{"compound": "Pb3ZrTi2O9", "space_group": "Cm", "system": "Nb on Zr's site", "method": "hybrid DFT (HSE06)", "donor level (+/0) above E_v [eV]": 2.96, "donor level (+/0) below E_c [eV]": 0.42}